Calculated properties

| formula | space group | method | closest P–P contact distance [angstrom] | first-neighbor distance r(Na–P) [angstrom] | first-neighbor distance r(Sr–P) [angstrom] |
|---|---|---|---|---|---|
| Na4Sr3P4 | Immm | r²SCAN | 2.30 | 2.81 | 3.16 |